Calculations on Ir3Ge7 (Im-3m) (r2SCAN structure) with r2SCAN + SOC yield a resistivity–mean free path product, constant-λ approximation of 90.4 ×10⁻¹⁶ Ω m².